Calculated properties

Y3NiCu2Al3 (No. 189) by rMS-RPBEl => density of states within about 0.2 eV of the Fermi level 0.749 states/eV per atom
Hf2Rh2Au (No. 127), (101) surface plane, 10.3 Å film by r2SCAN+SOC (remark: doubtful) => density of states within about 0.2 eV of the Fermi level 0.588 states/eV per atom